DFT results

Compound & Space group & System & Theory & Remark & Result \\
\hline
Cr23C6-type Co$_{23}$B$_6$ & - & - & optB88-vdW//rev-vdW-DF2 & not checked against measurements; a lower electronic state may exist & enthalpy of formation at 298 K (harmonic approximation) -0.135 eV atom⁻¹ \\
Sr-doped m-Hf$_{0.5}$Zr$_{0.5}$O$_2$ (P21/c), 3.12 cat% Sr, with 1.56% compensating O vacancies & - & film constrained in plane to the (001) net of the polar phase, biaxially strained by -1%, own lowest-energy orientation, alloy modeled by one Zr$_{16}$Hf$_{15}$SrO$_{63}$ SQS & r2SCAN+rVV10 & - & Z*(Sr), mean 2.68 e; Z*(Hf), mean 5.16 e; Z*(Zr), mean 5.23 e; Z*(O), mean -2.60 e \\
amorphous gallium-zinc oxide (1:1 Ga:Zn) & - & Zn atom (neighbours O at 1.92, 1.95, 2.01 and 2.07 Å; nearest metal Zn at 2.73 Å; 4.29 Å from the defect) at interstitial H (charge 0; as H on metal; nearest metals Zn at 1.7 Å, Zn at 1.8 Å, Ga at 3.2 Å, Ga at 3.3 Å and Ga at 3.3 Å) & HSE06 on r2SCAN geometries & a learned potential made the glass; the structure isn't a minimum in HSE06; the isotropic part lacks core polarization; this form is never the stable one in HSE06 & contact hyperfine coupling to the Zn-67 nucleus -6.0 MHz; ⁶⁷Zn HFC tensor principal value of least magnitude -5.4 MHz; intermediate-magnitude principal component of the zinc-67 hyperfine interaction -6.0 MHz; ⁶⁷Zn hyperfine principal value (largest in magnitude) -6.7 MHz \\
clean monoclinic WO$_3$(001) & - & ordered monolayer of the thiol C12H26S (R-SH → RS* + H*, R = dodecyl, H* on a surface anion) & BEEF-vdW on rev-vdW-DF2 geometries & this kind of calculation missed its lab check; at one density or more, protons moved, so the layer isn't quite the equation's product & packing density with the lower energy per molecule (1.84 vs. 3.69) 3.69 molecules/nm² \\
gas-phase dissociative ionization e⁻ + Ge2 → Ge⁺ + Ge + 2 e⁻ & - & parent molecule: digermanium & CCSD(T)//ωB97X-D3(BJ) & not checked against measurements; an atom's spin-orbit lowering may be too small & thermochemical threshold at 0 K 10.49 eV \\
NiAs-type LaI & - & relaxed using the r2SCAN functional & r2SCAN+SOC + Boltzmann transport with a constant mean free path & the same calculation in r2SCAN missed its lab check; the structure isn't fully relaxed; without dispersion, so weakly bound layers or chains may lie too far apart; so anisotropic that a polycrystal's value can lie far from the mean & Hall carrier concentration n$_H$ at 295 K (from the magnitude of the mean R$_H$) 0.692 ×10²² cm⁻³; Hall mobility μ$_H$ at 295 K per nanometer of mean free path 2.55 cm2/V·s \\
1.85 at.% As-substituted Si (Fd-3m, impurity density 9.2×10²⁰ cm⁻³) & - & periodic neutral impurities, r2SCAN lattice of the undoped host, spin-orbit coupling neglected & DFT-r2SCAN & the same calculation in HSE06 missed its lab check & optical effective mass m*$_{opt}$ from rigidly filling the undoped host's conduction band with as many electrons 0.363 mₑ; rigid-band unscreened plasma energy of the pristine host at equal electron density 1.87 eV \\
a bilayer of α-In2Se3 (fourfold side down) on α-In2Se3 (fourfold side up) sliding from AcBbA BcCaB to AcBbA CaAbC stacking & - & under a vertical pressure of 0.5 GPa, sites lettered from the bottom, anions in capitals & rev-vdW-DF2 & not checked against measurements; a layer's own planes slip at some shifts, so it may keep its form only by symmetry; sensitive to the choice of valence shells; a change to the β form may be easier than sliding & barrier height along the sliding path 26.64 meV per unit cell; sliding energy barrier per unit area 1.869 meV/Å^2 \\
bare W(100) & - & recoil ejection of W from the surface, kick along the outward normal to the W atom, which has 9 W-W bonds to the surface and is outermost, 0.80 nm² cell at 0 K & RPBE on r2SCAN geometries & the same calculation in r2SCAN missed its lab check on differences between elements' cohesive energies; the free atom's calculated spin isn't the real one's & neutral W removal energy at frozen geometry 7.39 eV \\
gaseous AsHMe2⁺ & - & doublet, cation of: dimethylarsine & ωB97X-D3(BJ) & - & net Hirshfeld charge on the As atom 0.56 e; Hirshfeld atomic charge of the terminal H on the As centre 0.08 e; Hirshfeld charge per methyl ligand 0.18 e; Hirshfeld atomic spin population of arsenic 0.76; Hirshfeld spin on the terminal H bound directly to the central As 0.04; Hirshfeld spin density on each methyl ligand 0.1 \\
Ni$_3$Si & Pm$\bar{3}$m & slip by 1/2[110] on (001), slip between atomic layers separated by 1.73 Å & DFT-r2SCAN & not checked against measurements & τ$_{max}$ (relaxed only along the normal) 18.88 GPa \\
an isolated pair of neutral Cu and Pd atoms & - & lowest electronic state found, head-on collision, by centre-of-mass energy & scalar-relativistic LDA & not checked against measurements & r$_{min}$ at 1000 eV 0.610 Å; r$_{min}$ at 3000 eV 0.4396 Å \\